Calculated properties

We ran DFT (PBEsol) on the cesium cadmium tin telluride Cs2Cd2SnTe4 [C2/m] (under uniaxial strain of -3% in the [100] direction) and found that its energy relative to the unstrained cell is 3.952 meV/atom and its uniaxial stress, positive in tension is -1.157 GPa.
When the lutetium gallium aluminum oxide LuGaAl2O6 [R3m] is calculated with r2SCAN+D3(BJ) (remark: without LO-TO splitting), the top optical phonon is 742 cm⁻¹.
When RbAu2PTe4 [I222] is calculated with HISS+SOC, the calculated smallest direct gap is 1.442 eV and the hole mass (harmonic mean over directions) is 0.599 m_e.
We ran HSE06 hybrid DFT on Y2Te3 [Fddd] and found that its volume is 35.2 Å³ per atom.